Relaxed structures from a DFT study of these cases:
- an O vacancy with added 2 F near the interface of monoclinic HfO2(001) on amorphous SiO2
- an O vacancy near the interface of monoclinic HfO2(001) on amorphous SiO2

They can include metastable forms and reference structures, such as a clean host or a free molecule. Learned potentials proposed many of the starting structures, and made any amorphous part.

A periodic cell (F2Hf50O177Si39, charge -2), relaxed in r2SCAN:
268
Lattice="11.4649 0 0 0.1224 11.5557 0 0 0 26.6217" pbc="T T T"
O 10.508 1.806 0.102
O 0.528 4.065 0.055
O 2.872 8.634 0.09
O 7.935 8.815 0.106
O 3.46 11.307 0.079
O 1.156 6.719 0.186
O 6.174 4.162 0.296
O 2.78 2.281 0.505
O 9.646 5.289 0.518
O 0.585 9.297 0.525
O 7.458 0.223 0.633
Hf 5.676 11.392 0.724
O 5.439 7.001 0.776
Hf 3.528 6.774 0.988
Hf 9.991 9.005 0.988
Hf 0.787 2.218 1.235
Hf 7.772 4.476 1.254
Hf 9.127 0.772 1.418
Hf 4.75 3.191 1.402
Hf 0.138 5.574 1.594
Hf 2.414 10.091 1.562
O 3.613 4.877 1.73
Hf 6.825 7.964 1.69
O 1.193 0.297 1.763
O 8.324 2.67 1.794
O 5.869 9.709 1.884
O 10.624 7.337 1.986
O 5.489 1.43 2.357
O 10.145 10.672 2.395
O 0.924 3.763 2.537
O 7.76 6.151 2.464
O 3.304 8.351 2.562
O 10.82 1.734 2.738
O 8.62 8.66 2.718
O 6.306 4.003 2.817
O 1.707 6.277 2.79
O 3.886 10.967 2.752
O 3.579 2.857 3.236
O 10.353 5.115 3.244
O 8.165 0.553 3.294
O 1.286 9.743 3.304
O 5.911 7.578 3.506
Hf 0.223 0 3.677
Hf 7.153 2.285 3.708
Hf 2.626 4.612 3.704
Hf 9.501 6.97 3.728
Hf 4.852 9.347 3.758
Hf 3.985 1.048 4.044
Hf 8.685 10.286 4.121
Hf 10.861 3.335 4.173
Hf 6.333 5.675 4.197
Hf 1.785 7.921 4.157
O 1.948 0.809 4.373
O 4.331 5.396 4.446
O 6.667 10.037 4.443
O 8.857 3.043 4.489
O 11.237 7.584 4.532
O 5.884 1.312 5.031
O 1.322 3.629 5.078
O 8.248 5.918 5.117
O 3.666 8.254 5.149
O 10.572 10.54 5.05
O 11.158 1.455 5.334
O 4.386 10.733 5.331
O 6.608 3.781 5.381
O 2.07 6.062 5.386
O 8.958 8.381 5.361
O 3.608 2.016 5.912
O 8.3 11.271 5.939
O 10.509 4.301 5.99
O 1.384 8.882 5.991
O 5.97 6.564 6.053
Hf 1.596 1.739 6.301
Hf 6.294 10.954 6.311
Hf 8.482 4.043 6.379
Hf 3.933 6.345 6.384
Hf 10.849 8.579 6.38
Hf 9.922 0.398 6.747
Hf 5.321 2.759 6.747
Hf 0.785 5.039 6.793
Hf 7.721 7.33 6.818
Hf 3.127 9.667 6.757
O 2.097 11.426 6.976
O 8.953 2.205 7.11
O 4.348 4.527 7.118
O 11.21 6.753 7.138
O 6.717 9.108 7.075
O 6.222 1.035 7.652
O 1.67 3.337 7.671
O 10.91 10.246 7.651
O 8.585 5.63 7.772
O 4.021 7.93 7.75
O 4.803 10.521 7.906
O 0.105 1.296 7.96
O 7.018 3.61 7.992
O 2.422 5.918 8.005
O 9.348 8.179 8.021
O 8.858 0.07 8.545
O 4.323 2.458 8.556
O 2.194 9.416 8.576
O 11.249 4.704 8.696
O 6.673 7.034 8.671
Hf 7.918 1.863 8.92
Hf 5.669 8.808 8.949
Hf 1.102 11.115 8.895
Hf 3.274 4.213 9.016
Hf 10.285 6.476 9.133
Hf 4.704 0.604 9.285
Hf 0.183 2.861 9.447
Hf 2.489 7.547 9.429
Hf 9.403 9.782 9.388
Hf 7.089 5.205 9.468
O 0.487 7.559 9.541
O 2.711 0.338 9.592
O 7.388 9.553 9.706
O 9.629 2.466 9.844
O 5.056 4.878 9.844
O 2.069 3.076 10.207
O 11.27 10.142 10.21
O 6.612 0.836 10.257
O 8.955 5.309 10.361
O 4.46 7.775 10.397
O 7.322 3.277 10.542
O 5.126 10.26 10.491
O 0.459 0.945 10.552
O 2.771 5.683 10.632
O 9.631 7.928 10.707
O 4.336 1.58 11.082
F 11.404 5.959 11.157
O 2.106 8.677 11.177
O 8.979 10.899 11.182
O 6.671 6.117 11.444
Hf 2.3 1.285 11.511
O 11.285 3.508 11.507
Hf 9.229 3.597 11.627
Hf 4.628 5.928 11.594
Hf 7.036 10.472 11.593
Hf 0.102 8.149 11.686
Hf 6.123 2.202 11.799
Hf 3.836 9.47 11.876
Hf 10.786 11.468 11.862
O 2.923 11.118 12.233
Hf 8.335 7.039 12.38
O 7.407 8.767 12.371
O 5.006 3.87 12.454
Hf 1.22 4.752 12.517
O 11.096 9.762 12.705
O 9.621 1.566 12.828
O 2.548 2.872 12.825
O 7.172 0.634 12.907
O 1.403 6.931 12.936
O 9.167 5.044 13.009
O 7.626 3.032 13.065
O 4.038 7.796 13.056
O 5.386 10.542 13.087
O 0.667 0.657 13.207
O 10.291 7.218 13.23
O 3.357 5.474 13.3
Si 3.975 3.144 13.511
O 4.799 1.642 13.607
Si 8.238 1.65 13.654
Si 2.816 6.95 13.727
Si 10.55 5.619 13.756
Si 5.007 0.099 14.23
O 7.862 6.903 14.343
F 1.36 4.348 14.433
O 1.638 9.861 14.354
Si 0.814 11.297 14.518
O 3.948 3.555 15.036
O 10.769 10.971 15.086
O 3.859 11.18 15.072
O 2.498 7.486 15.238
O 8.19 1.649 15.285
O 6.093 0.257 15.419
O 10.397 5.29 15.391
O 9.003 8.997 15.494
Si 1.689 8.84 15.621
Si 8.187 7.596 15.73
O 1.444 0.449 15.802
O 0.139 8.637 16.032
Si 10.357 9.69 15.997
Si 6.871 1.401 16.235
Si 2.882 11.214 16.337
O 6.015 2.777 16.457
Si 4.631 3.642 16.465
O 6.787 7.878 16.476
O 4.805 5.222 16.768
O 2.485 9.689 16.772
Si 10.246 5.734 16.929
O 9.005 6.768 16.896
O 3.556 3.068 17.528
O 0.135 6.458 17.46
O 10.116 10.203 17.505
O 3.433 0.422 17.587
O 7.195 0.817 17.712
O 4.563 7.761 17.683
Si 6.079 8.353 17.814
Si 4.187 6.194 17.91
O 6.314 9.939 17.894
O 10.006 4.59 18.122
O 2.61 6.023 18.099
Si 3.091 1.794 18.378
O 1.511 1.813 18.694
Si 1.152 6.336 18.691
Si 7.018 11.13 18.725
Si 10.03 10.584 19.049
O 6.63 7.737 19.23
O 10.774 0.366 19.302
O 4.93 5.704 19.265
O 8.45 10.757 19.413
Si 10.673 4.348 19.606
O 0.625 5.139 19.65
O 1.206 7.698 19.553
O 3.964 1.819 19.727
Si 0.368 1.474 19.792
O 5.916 11.434 19.866
O 10.957 2.807 19.983
O 10.701 9.425 19.972
Si 6.104 6.458 20.064
O 7.332 5.455 20.309
O 1.809 10.082 20.425
Si 0.687 8.896 20.474
Si 4.787 0.825 20.688
O 9.757 4.875 20.845
O 1.136 0.966 21.151
Si 8.309 5.02 21.517
O 5.446 6.837 21.508
Si 2.163 11.216 21.544
O 3.761 11.554 21.521
O 5.807 1.712 21.562
O 5.211 4.2 21.993
O 0.556 8.439 22.032
O 7.742 3.597 22.124
Si 6.242 3.012 22.389
Si 5.025 5.703 22.584
O 8.289 6.193 22.663
O 1.688 10.592 22.987
O 3.536 5.832 23.13
Si 0.731 9.307 23.39
O 6.085 2.506 23.928
O 6.011 5.82 23.86
O 10.75 9.783 23.912
Si 7.401 6.603 23.981
O 7.108 8.164 24.248
O 10.138 0.673 24.322
O 11.236 2.961 24.418
O 1.712 4.65 24.368
O 8.27 10.402 24.497
O 3.556 1.43 24.59
Si 3.213 5.171 24.588
O 1.327 8.408 24.591
O 10.717 5.484 24.75
Si 9.804 10.739 24.795
Si 4.826 2.435 24.924
O 4.148 3.891 24.946
Si 0.331 4.336 25.072
Si 11.103 1.581 25.205
O 8.162 6.018 25.286
Si 7.264 9.405 25.306
O 1.142 1.033 25.634
O 3.438 6.225 25.726
O 5.936 10.194 25.725
Si 9.698 6.209 25.774
Si 2.769 1.078 25.973
O 10.145 7.722 25.986
Si 1.372 8.209 26.196
O 5.233 1.828 26.384
O 9.982 10.736 26.406

A periodic cell (F2Hf50O177Si39, charge -1, net moment 1 μB), relaxed in r2SCAN:
268
Lattice="11.4649 0 0 0.1224 11.5557 0 0 0 26.6217" pbc="T T T"
O 10.504 1.831 0.109
O 0.541 4.077 0.056
O 2.876 8.643 0.093
O 7.935 8.822 0.112
O 3.454 11.316 0.084
O 1.166 6.73 0.187
O 6.165 4.166 0.298
O 2.785 2.287 0.513
O 9.643 5.295 0.519
O 0.585 9.303 0.524
O 7.456 0.231 0.637
Hf 5.677 11.396 0.704
O 5.443 6.998 0.781
Hf 3.529 6.775 0.966
Hf 9.991 9.009 0.985
Hf 0.787 2.223 1.232
Hf 7.766 4.481 1.25
Hf 9.129 0.777 1.414
Hf 4.738 3.194 1.391
Hf 0.133 5.581 1.589
Hf 2.408 10.094 1.561
O 3.596 4.881 1.73
Hf 6.82 7.975 1.689
O 1.183 0.299 1.768
O 8.311 2.673 1.799
O 5.853 9.714 1.886
O 10.619 7.341 1.994
O 5.476 1.435 2.358
O 10.138 10.675 2.404
O 0.915 3.766 2.543
O 7.754 6.154 2.471
O 3.292 8.348 2.568
O 10.813 1.738 2.739
O 8.613 8.662 2.726
O 6.296 4.011 2.816
O 1.687 6.279 2.802
O 3.868 10.964 2.769
O 3.57 2.861 3.245
O 10.345 5.116 3.25
O 8.156 0.551 3.299
O 1.275 9.742 3.312
O 5.908 7.582 3.514
Hf 7.139 2.283 3.694
Hf 2.615 4.614 3.699
Hf 9.488 6.966 3.727
Hf 0.327 11.551 3.671
Hf 4.837 9.342 3.755
Hf 3.971 1.047 4.036
Hf 8.669 10.285 4.116
Hf 10.85 3.334 4.165
Hf 6.323 5.676 4.189
Hf 1.769 7.919 4.153
O 1.931 0.81 4.373
O 4.318 5.416 4.438
O 8.844 3.044 4.489
O 11.222 7.586 4.542
O 6.651 10.034 4.45
O 5.869 1.306 5.034
O 1.309 3.621 5.092
O 8.234 5.911 5.132
O 10.553 10.531 5.058
O 3.651 8.245 5.159
O 11.136 1.445 5.332
O 4.369 10.72 5.348
O 6.59 3.772 5.373
O 2.05 6.054 5.391
O 8.939 8.372 5.379
O 3.59 1.993 5.92
O 8.277 11.258 5.947
O 10.495 4.289 6
O 1.372 8.865 6.015
O 5.957 6.553 6.069
Hf 1.579 1.722 6.285
Hf 6.278 10.936 6.313
Hf 8.466 4.031 6.367
Hf 3.917 6.351 6.367
Hf 10.833 8.572 6.38
Hf 9.897 0.388 6.736
Hf 5.313 2.737 6.716
Hf 0.769 5.028 6.79
Hf 7.703 7.323 6.827
Hf 3.115 9.664 6.759
O 2.067 11.408 6.973
O 8.914 2.187 7.106
O 4.307 4.5 7.07
O 11.194 6.742 7.15
O 6.696 9.096 7.094
O 6.196 1.023 7.658
O 1.65 3.309 7.699
O 10.882 10.237 7.658
O 8.571 5.611 7.801
O 4.003 7.927 7.767
O 0.068 1.279 7.945
O 4.782 10.507 7.935
O 6.986 3.605 7.976
O 2.417 5.916 8.003
O 9.333 8.165 8.049
O 8.835 0.059 8.558
O 4.312 2.453 8.551
O 2.187 9.427 8.615
O 11.22 4.69 8.701
O 6.674 7.033 8.701
Hf 7.862 1.841 8.908
Hf 3.296 4.205 8.942
Hf 1.069 11.113 8.888
Hf 5.653 8.798 8.972
Hf 10.26 6.468 9.126
Hf 4.662 0.588 9.29
Hf 0.134 2.822 9.406
Hf 7.076 5.176 9.449
Hf 2.48 7.569 9.414
Hf 9.38 9.785 9.393
O 2.656 0.41 9.561
O 0.481 7.533 9.565
O 7.364 9.559 9.722
O 9.593 2.465 9.809
O 5.027 4.946 9.771
O 11.254 10.135 10.211
O 6.563 0.795 10.272
O 2.001 3.237 10.294
O 8.923 5.331 10.433
O 4.443 7.75 10.429
O 0.439 0.939 10.546
O 7.279 3.252 10.516
O 2.716 5.667 10.602
O 5.078 10.197 10.558
O 9.646 7.9 10.747
O 4.269 1.576 11.062
F 11.387 5.889 11.133
O 2.115 8.561 11.25
O 8.957 10.861 11.211
O 11.254 3.477 11.437
Hf 2.279 1.194 11.547
O 6.676 6.077 11.484
Hf 9.194 3.544 11.601
Hf 4.653 5.916 11.61
Hf 6.999 10.454 11.615
Hf 0.133 8.098 11.714
Hf 6.063 2.161 11.819
Hf 1.442 4.64 11.922
Hf 10.773 11.422 11.87
Hf 3.856 9.318 11.995
O 2.861 10.982 12.129
Hf 8.343 7.011 12.325
O 7.379 8.705 12.342
O 5.039 3.877 12.361
O 11.096 9.707 12.703
O 9.583 1.546 12.785
O 2.438 2.884 12.83
O 7.14 0.616 12.916
O 1.385 6.651 12.943
O 7.609 3.03 13.031
O 3.981 7.398 13.037
O 9.426 4.863 13.094
O 3.271 5.118 13.127
O 5.322 10.534 13.146
O 0.637 0.77 13.165
O 10.377 7.131 13.237
Si 3.867 3.414 13.449
O 4.76 1.707 13.526
Si 8.213 1.646 13.64
Si 10.663 5.62 13.821
Si 2.704 6.639 13.951
Si 4.949 0.202 14.214
O 7.967 6.862 14.296
O 1.566 10.158 14.357
Si 0.745 11.544 14.566
O 3.946 3.514 15.032
O 2.59 7.922 15.008
O 3.754 11.381 15.032
O 10.691 11.131 15.055
F 2.31 5.636 15.18
O 8.174 1.665 15.264
O 6.032 0.329 15.414
O 10.735 5.294 15.418
O 9.012 9.044 15.418
Si 1.673 9.081 15.556
Si 8.262 7.607 15.673
O 1.371 0.712 15.834
O 0.128 8.76 15.936
Si 10.334 9.796 15.941
Si 6.851 1.449 16.225
Si 2.818 11.429 16.327
O 6.041 2.849 16.446
Si 4.654 3.71 16.442
O 6.882 7.841 16.461
O 4.837 5.305 16.66
O 9.143 6.763 16.768
O 2.39 9.919 16.77
Si 10.411 5.794 16.942
O 0.222 6.599 17.512
O 10.091 10.282 17.456
O 3.455 0.585 17.551
O 3.61 3.213 17.572
O 4.643 7.815 17.646
O 7.199 0.863 17.693
Si 6.173 8.368 17.789
Si 4.259 6.245 17.854
O 6.449 9.946 17.852
O 10.132 4.651 18.109
O 2.691 6.094 18.115
Si 3.151 1.924 18.407
O 1.576 1.938 18.738
Si 1.251 6.41 18.733
Si 7.07 11.167 18.708
Si 10.082 10.656 19.012
O 5.039 5.702 19.167
O 6.704 7.75 19.212
O 10.86 0.421 19.252
O 8.511 10.853 19.412
Si 10.754 4.406 19.621
O 1.312 7.752 19.613
O 4.047 1.886 19.737
O 0.707 5.195 19.662
Si 0.422 1.537 19.802
O 5.928 11.433 19.824
O 10.769 9.477 19.897
O 10.993 2.859 19.999
Si 6.164 6.46 20.026
O 7.388 5.463 20.301
O 1.856 10.152 20.438
Si 0.736 8.969 20.472
Si 4.849 0.853 20.677
O 9.814 4.933 20.841
O 1.171 1.022 21.167
O 3.685 0.062 21.525
O 5.912 1.703 21.539
Si 8.361 5.045 21.518
O 5.454 6.818 21.451
Si 2.208 11.277 21.562
O 5.248 4.184 21.964
O 0.554 8.526 22.028
O 7.793 3.626 22.138
Si 6.296 3.015 22.378
Si 5.048 5.691 22.541
O 8.327 6.222 22.66
O 1.727 10.646 23.004
O 3.562 5.815 23.101
Si 0.759 9.365 23.397
O 6.032 5.824 23.819
O 6.095 2.507 23.914
O 10.784 9.832 23.943
Si 7.417 6.611 23.966
O 7.115 8.168 24.248
O 10.118 0.707 24.339
O 11.247 2.982 24.418
O 1.728 4.668 24.365
O 8.282 10.405 24.504
O 3.555 1.438 24.588
Si 3.236 5.178 24.566
O 1.345 8.435 24.586
O 10.73 5.501 24.756
Si 9.808 10.766 24.809
Si 4.835 2.438 24.909
O 4.162 3.896 24.944
Si 0.348 4.354 25.07
Si 11.099 1.608 25.209
O 8.164 6.021 25.28
Si 7.271 9.407 25.303
O 1.138 1.057 25.651
O 3.457 6.238 25.704
O 5.941 10.195 25.721
Si 9.698 6.214 25.771
Si 2.771 1.089 25.972
O 10.144 7.728 25.992
Si 1.377 8.22 26.188
O 5.237 1.829 26.376
O 9.978 10.759 26.425

A periodic cell (F2Hf50O177Si39, charge -3, net moment 1 μB), relaxed in r2SCAN:
268
Lattice="11.4649 0 0 0.1224 11.5557 0 0 0 26.6217" pbc="T T T"
O 10.553 1.786 0.121
O 0.529 4.125 0.098
O 2.87 8.647 0.087
O 7.925 8.807 0.1
O 3.482 11.303 0.098
O 1.181 6.734 0.186
O 6.128 4.188 0.294
O 2.756 2.264 0.44
O 9.601 5.295 0.53
O 0.572 9.296 0.524
O 7.456 0.233 0.616
Hf 5.69 11.403 0.714
O 5.403 7.002 0.82
Hf 3.479 6.771 0.995
Hf 9.979 9.007 0.987
Hf 0.829 2.23 1.329
Hf 7.732 4.478 1.254
Hf 9.154 0.778 1.404
Hf 4.719 3.185 1.389
Hf 0.105 5.58 1.598
Hf 2.409 10.092 1.573
O 3.573 4.863 1.722
Hf 6.803 7.97 1.695
O 1.173 0.263 1.764
O 8.255 2.664 1.773
O 5.861 9.721 1.891
O 10.605 7.352 1.994
O 5.458 1.434 2.352
O 10.125 10.657 2.389
O 7.732 6.149 2.478
O 0.886 3.858 2.583
O 3.305 8.355 2.569
O 10.64 1.731 2.718
O 8.596 8.658 2.725
O 6.266 4.006 2.818
O 1.711 6.314 2.779
O 3.867 10.962 2.783
O 3.515 2.84 3.22
O 8.123 0.535 3.282
O 10.317 5.127 3.261
O 1.269 9.74 3.31
O 5.907 7.587 3.525
Hf 0.224 0.053 3.642
Hf 7.144 2.276 3.684
Hf 2.594 4.621 3.699
Hf 9.483 6.967 3.731
Hf 4.842 9.349 3.766
Hf 3.97 1.048 4.048
Hf 10.864 3.308 4.147
Hf 1.768 7.938 4.147
Hf 8.68 10.293 4.106
Hf 6.316 5.674 4.194
O 1.971 0.741 4.437
O 4.313 5.409 4.439
O 8.834 3.042 4.484
O 11.222 7.591 4.538
O 6.657 10.032 4.457
O 5.872 1.312 5.034
O 10.557 10.555 5.049
O 1.327 3.609 5.104
O 8.227 5.918 5.133
O 3.651 8.249 5.159
O 11.155 1.46 5.332
O 6.588 3.785 5.379
O 2.043 6.054 5.384
O 8.943 8.377 5.381
O 4.386 10.719 5.364
O 3.6 2.015 5.921
O 8.283 11.27 5.938
O 10.498 4.286 5.985
O 1.375 8.877 6.013
O 5.95 6.561 6.068
Hf 1.591 1.722 6.295
Hf 6.29 10.939 6.316
Hf 8.474 4.027 6.359
Hf 3.911 6.347 6.369
Hf 10.838 8.578 6.374
Hf 9.908 0.386 6.727
Hf 5.316 2.75 6.727
Hf 0.766 5.02 6.783
Hf 7.705 7.321 6.823
Hf 3.119 9.664 6.764
O 2.096 11.418 7.006
O 8.921 2.184 7.102
O 4.311 4.509 7.086
O 11.199 6.746 7.142
O 6.709 9.102 7.1
O 6.195 1.027 7.66
O 1.656 3.314 7.707
O 10.892 10.237 7.655
O 8.573 5.615 7.787
O 4.008 7.925 7.767
O 0.076 1.274 7.949
O 4.792 10.506 7.948
O 6.997 3.602 7.98
O 2.411 5.917 8
O 9.338 8.166 8.046
O 8.828 0.045 8.544
O 4.308 2.455 8.558
O 2.191 9.424 8.605
O 11.215 4.686 8.681
O 6.674 7.032 8.692
Hf 7.868 1.837 8.909
Hf 1.083 11.113 8.896
Hf 3.276 4.212 8.972
Hf 5.661 8.801 8.973
Hf 10.275 6.473 9.121
Hf 4.673 0.595 9.295
Hf 0.139 2.83 9.414
Hf 2.487 7.562 9.42
Hf 9.39 9.781 9.392
Hf 7.082 5.182 9.451
O 2.672 0.388 9.59
O 0.491 7.551 9.556
O 7.375 9.541 9.735
O 9.59 2.444 9.801
O 5.035 4.939 9.771
O 11.253 10.145 10.209
O 6.569 0.797 10.278
O 1.998 3.215 10.301
O 8.938 5.321 10.403
O 4.458 7.758 10.424
O 7.277 3.251 10.523
O 0.451 0.936 10.556
O 2.729 5.684 10.605
O 5.096 10.201 10.57
O 9.665 7.89 10.744
O 4.273 1.595 11.064
F 11.413 5.89 11.079
O 2.128 8.626 11.22
O 8.967 10.87 11.205
O 11.226 3.472 11.412
O 6.694 6.076 11.469
Hf 2.288 1.221 11.553
Hf 9.178 3.546 11.599
Hf 4.663 5.929 11.591
Hf 7.024 10.412 11.638
Hf 0.145 8.087 11.735
Hf 6.063 2.149 11.829
Hf 10.78 11.421 11.865
Hf 1.364 4.673 12.031
Hf 3.858 9.337 11.987
O 2.895 11.023 12.177
O 5.046 3.883 12.365
Hf 8.417 6.953 12.356
O 7.453 8.692 12.363
O 11.103 9.712 12.714
O 9.588 1.539 12.797
O 7.154 0.586 12.931
O 2.439 2.902 12.854
O 1.476 6.773 12.887
O 7.596 3.006 13.046
O 9.336 4.903 13.046
O 4.04 7.43 13.038
O 3.288 5.151 13.138
O 0.628 0.786 13.179
O 10.423 7.054 13.215
O 5.342 10.508 13.17
Si 3.855 3.477 13.44
O 4.788 1.691 13.533
Si 8.215 1.629 13.642
Si 10.771 5.444 13.734
Si 2.742 6.701 13.929
Si 4.965 0.193 14.211
O 7.952 6.867 14.316
O 1.567 10.183 14.375
Si 0.621 0.01 14.576
O 3.956 3.521 15.028
O 2.651 7.979 15.007
O 3.769 11.386 15.044
O 10.703 11.138 15.095
F 2.332 5.709 15.17
O 8.179 1.658 15.271
O 6.035 0.318 15.434
O 10.623 5.197 15.396
O 9.036 9.035 15.427
Si 1.696 9.101 15.563
Si 8.281 7.599 15.68
O 1.382 0.737 15.841
O 0.158 8.765 15.963
Si 10.354 9.785 15.953
Si 6.853 1.449 16.221
Si 2.826 11.447 16.326
Si 4.66 3.717 16.434
O 6.042 2.851 16.454
O 6.903 7.854 16.482
O 4.842 5.312 16.662
O 9.149 6.769 16.796
O 2.397 9.944 16.787
Si 10.384 5.738 16.891
O 0.23 6.518 17.443
O 10.087 10.254 17.476
O 3.458 0.603 17.559
O 3.612 3.23 17.57
O 4.649 7.822 17.648
O 7.202 0.878 17.699
Si 4.259 6.254 17.85
Si 6.179 8.376 17.795
O 6.444 9.957 17.866
O 10.102 4.632 18.112
O 2.694 6.106 18.127
Si 3.148 1.944 18.404
O 1.571 1.961 18.734
Si 1.225 6.396 18.691
Si 7.066 11.184 18.709
Si 10.074 10.664 19.018
O 10.856 0.433 19.229
O 5.038 5.709 19.165
O 6.693 7.766 19.23
O 8.504 10.873 19.42
Si 10.735 4.405 19.613
O 0.69 5.195 19.648
O 1.241 7.755 19.555
O 4.036 1.908 19.742
Si 0.418 1.543 19.792
O 5.923 11.454 19.821
O 10.747 9.505 19.937
O 10.988 2.861 20.008
Si 6.154 6.469 20.032
O 7.379 5.472 20.303
O 1.854 10.132 20.415
Si 0.72 8.96 20.463
Si 4.838 0.867 20.674
O 9.802 4.93 20.841
O 1.167 1.005 21.146
O 3.677 0.055 21.502
O 5.896 1.713 21.543
Si 8.351 5.051 21.521
O 5.436 6.823 21.452
Si 2.202 11.259 21.542
O 5.234 4.192 21.957
O 0.567 8.502 22.017
O 7.778 3.632 22.134
Si 6.279 3.026 22.387
Si 5.031 5.695 22.546
O 8.317 6.231 22.655
O 1.73 10.623 22.976
O 3.548 5.826 23.105
Si 0.75 9.355 23.389
O 6.027 5.822 23.81
O 6.085 2.518 23.917
O 10.769 9.838 23.896
Si 7.406 6.619 23.968
O 7.1 8.174 24.235
O 10.122 0.715 24.349
O 1.699 4.739 24.387
O 11.353 2.933 24.465
O 8.278 10.399 24.485
O 3.576 1.395 24.577
Si 3.223 5.191 24.58
O 1.33 8.439 24.585
O 10.677 5.433 24.759
Si 9.805 10.771 24.792
Si 4.818 2.429 24.913
O 4.124 3.878 24.902
Si 0.348 4.342 25.114
Si 11.164 1.549 25.242
O 8.144 6.023 25.275
Si 7.266 9.412 25.302
O 1.162 0.846 25.53
O 3.492 6.237 25.715
O 5.936 10.197 25.71
Si 9.681 6.195 25.777
Si 2.748 1.03 25.942
O 10.145 7.705 25.98
Si 1.37 8.224 26.194
O 5.244 1.843 26.375
O 9.975 10.732 26.402
